Calculated properties

HSE06@PBE gives a sheet of AgBiCl4 (on the lattice of NaBiCl4) a theoretical smallest direct gap of 3.057 eV.